VS2Br2 in C2/m by HSE => calculated E$_{gap}$ 2.56 eV
BC$_4$LiO$_8$ in Pnma by r²SCAN => minimum carbon–oxygen bond distance d$_{min}$ 1.20 Å, minimum boron–oxygen bond distance d$_{min}$ 1.46 Å, minimum lithium–oxygen bond distance d$_{min}$ 1.95 Å
GaPuRh in P$\bar{6}$2m by r²SCAN => crystal density 12.1 g/cm3
C$_{21}$H$_{15}$BiO$_6$ in R3 by r2SCAN+rVV10 => E(VB) − E(VB−1) 0.00 eV
AuCr$_2$Pd$_9$ in P4/mmm by r²SCAN => Cr 3d electron count per atom (filled states) 4.8, normalized first moment of the occupied Cr 3d projected density of states about E$_F$ -1.85 eV, Pd 4d electron count per atom (filled states) 9.3, normalized first moment of the occupied Pd 4d projected density of states about E$_F$ -2.64 eV, Au 5d electron count per atom (filled states) 9.7, normalized first moment of the occupied Au 5d projected density of states about E$_F$ -4.06 eV
RhY$_3$ in Pnma by r²SCAN => μ$_{0M}$ 0.057 T, electron spin polarisation at ε$_F$ -5 %
Cl$_6$LiRhTl$_2$ in P$\bar{3}$m1 by r2SCAN+rVV10 shifted to the HSE06 gap => direct optical absorption onset E$_{onset}$ at 1 μm⁻¹ 3.25 eV, calculated onset–gap separation (E$_{onset}$ − E$_{gap}$) 0.21 eV, direct optical absorption onset E$_{onset}$ at 10 μm⁻¹ 4.54 eV, absorption coefficient at 589 nm from direct transitions 0.00 per μm, η$_{max}$ of an ideal 0.5 μm thick solar cell (direct transitions only) 2.4 %
CaLaCuFeO6 in Pc by r2SCAN+U => Fe 3d electron count per atom (filled states) 5.6, normalized first moment of the occupied Fe 3d projected density of states about E$_F$ -5.65 eV, O 2p electron count per atom (filled states) 5.0, normalized first moment of the occupied O 2p projected density of states about E$_F$ -2.49 eV
Ba$_2$Ir$_3$PdSn$_4$ in P$\bar{4}$m2 by r²SCAN => DOS at E$_F$ with SOC 0.69 per eV per atom
Al$_3$AuCa$_2$ in P6$_3$/mmc by r²SCAN => bare Drude plasma energy 2.88 eV, lowest unscreened intraband plasma energy over electric-field directions 2.69 eV, first (lowest) plasmon energy 12.76 eV, −ε′/ε″ (633 nm) 0.10, fraction of incident sunlight absorbed by an opaque specimen 39 %, visible light transmission (VLT) through a 10 nm film 22 %
C$_{12}$H$_{32}$Br$_2$NiO$_4$S$_6$ in P$\bar{1}$ by r2SCAN+rVV10 => effective hole mass m$_h$ parallel to [110] 13 m_e
As$_4$HfNi$_2$Pd$_2$Ti$_2$ in Pm by r²SCAN => DOS at E$_F$ with SOC 0.15 per eV per atom